First-principles data

With DFT-r2SCAN, we obtain for triclinic Cd2Hg4Se5S in No. 1 a mean distance from S to its 4 nearest neighbours of 2.578 Å.

Calculations on a neutral copper interstitial (Cu_i) in rhombohedral Zn2Cr3AlSe8 in No. 166 (28-atom cell) with PBEsol+DMFT yield a largest lasting moment of a d shell in the paramagnet of 3.648 μB and a largest instantaneous moment of a d shell of 3.810 μB.

Calculations on a (100) film of Rb2NiH4 (about 9 Å thick (on the ordered crystal's own axes)) with LDA+U yield an electron affinity of 2.3 eV.

With SevenNet-0 (machine-learned potential), we obtain for a zinc substitutional on gallium (ZnGa) in rhombohedral Mg2RuGa3 in No. 166 (1 in 12) a substitution energy of 0.2 eV.

With TM, we obtain for a hafnium substitutional on scandium (HfSc) (6-fold site) in cubic Sc2Ir in No. 227 (1 in 16) a density of states within about 0.4 eV of the Fermi level of 0.794 states/eV per atom.

Calculations on tetragonal ordered Sn0.5Ge3.5C in No. 119 with DFT-PBEsol yield a formation energy of 0.5 eV per atom.

With DFT-HSE06, we obtain for a magnesium substitutional on indium (MgIn) in tetragonal ordered CaZn2In0.5Ga1.5 in No. 115 (1 in 4) a density of states within about 0.4 eV of the Fermi level of 0.303 states/eV per atom.

With r2SCAN+SOC, we obtain for a (11-20)-oriented surface of rhombohedral La2IrAg in No. 166 (8.4 Å film) a work function of 3.2 eV.

Calculations on monoclinic Hf2ZrTaS8 in No. 12 with r2SCAN+D3(BJ) yield a lattice constant a of 11.75 Å, a lattice constant b of 7.131 Å and a lattice constant c of 8.522 Å.

With WC, we obtain for cubic Ba2CaRuO6 in No. 225 (remark: not the ground state) a volume of 14 Å³ per atom.

Calculations on Ti6Mo2AlCo3 in Cmmm with EAM (force field) yield a shear modulus (Hill average) of 37.33 GPa, a Young's modulus (Hill average) of 101.8 GPa, a highest zone-centre vibration of the computed cell of 316.1 cm⁻¹, an energy of mixing from Ti3MoAl2 and Ti3MoCo2 in the Cmmm structure of 8.846 meV/atom, a Poisson's ratio (Hill average) of 0.364 and a longitudinal speed of sound in a polycrystal of 5.379 km/s.

Calculations on the (100) surface of CaZn2AlSi in I-4m2 (8.0 Å film) with r2SCAN+rVV10 yield a surface energy of 1.1 J/m².

With r2SCAN+rVV10, we obtain for Fe substituting for Mn in a sheet of MnS2 (8.33% Fe) (remark: doubtful: the moment doesn't fit the electron count, so bands are partly filled on this k-mesh) a net spin moment of the cell of 34.56 μB and a largest spin moment on one atom of 3.084 μB.

Calculations on Ca substituting for Sr in SrSnO3 in Imma (1 in 6) with DFT-HSE06 yield a computed widest gap near the Fermi level of 3.529 eV and a computed gap between filled and empty levels of 3.529 eV. Experimentally, undoped SrSnO3 (perovskite, Pnma) has an optical gap of 4.06 eV.

Calculations on a (001)-oriented surface of tetragonal scandium monogermanide in No. 141 (10.0 Å film) with DFT-PBEsol yield a surface energy of 1.1 J/m².

With DFT-HSE06, we obtain for Ga4AlN2AsP2 in Pm a density of states within about 0.4 eV of the Fermi level of 0.041 states/eV per atom.